Computed values

am-Ga2O3, O atom (bonded to 3 Ga; 3.71 Å from the defect) at an O vacancy holding two H (charge +2; as one H on metal and a hydroxyl; the missing O was bonded to 3 Ga; nearest metals Ga at 1.9 Å, Ga at 2.3 Å, Ga at 2.5 Å, Ga at 2.7 Å and Ga at 2.9 Å); r²SCAN (remark: such values missed their lab check; a learned potential made the glass; the sign means little, as η is near 1); quadrupole coupling C_Q of ¹⁷O: 4.52 MHz; field-gradient asymmetry η: 0.97
reaction of Pt(acac)2* with H* to form Pt(acac)* and Hacac* on the Pt(111) surface, Hacac: acetylacetone (enol), acac: acetylacetonate; harmonic transition-state theory on r2SCAN+rVV10//rev-vdW-DF2 (remark: the same calculation in rev-vdW-DF2 missed its lab check on barriers; the saddle is only one stage's, and another may be higher; DFT didn't follow the whole path); log10 of the forward rate constant in s⁻¹ (200 °C, per site at unit coverages): -2.9; log10 of the forward rate constant in s⁻¹ (300 °C, per site at unit coverages): -0.3; log10 of the forward rate constant in s⁻¹ (400 °C, per site at unit coverages): 1.6; log10 of the backward rate constant in s⁻¹ (300 °C, per site at unit coverages): 2.5
N(CH3)2 transfer from adsorbed Al(N(CH3)2)2Cl to the Al-terminated Ni2Al3(10-11) surface to leave adsorbed Al(N(CH3)2)Cl; harmonic transition-state theory on RPBE//rev-vdW-DF2; log10 of the forward rate constant in s⁻¹ (200 °C): 4.1; log10 of the forward rate constant in s⁻¹ (300 °C): 5.8; log10 of the forward rate constant in s⁻¹ (400 °C): 7.0; log10 of the backward rate constant in s⁻¹ (300 °C, per site at unit coverages): 4.5; log10 of the reaction probability per collision from the gas (300 °C): 0.0
rutile GeO2 (P42/mnm), Rh on Ge's site, charge +1, spin 1, about D2h symmetry, nucleus: Ge with 6 O at 1.87 to 1.95 Å, 3.47 Å from the atom with the most spin, mean of 4 alike; DD-PBE0 on HSE06 geometries (remark: the isotropic part lacks core polarization); isotropic ⁷³Ge hyperfine coupling a: 0.95 MHz; axial ⁷³Ge hyperfine coupling b (A∥ = a + 2b): -0.03 MHz